* Sn2Ca7GeN2 in Cmmm, No. 65, neutral antisite Sn on the Ca sublattice (SnCa) (site 1 of 4), 24-atom host supercell: HSE06 hybrid DFT density of states within about 0.4 eV of the Fermi level 0.136 states/eV per atom
* Sn3Ge2C3 in R3m: revTPSS energy of mixing from Sn3Ge5 and Sn3C5 in the P-43m structure 36.62 meV/atom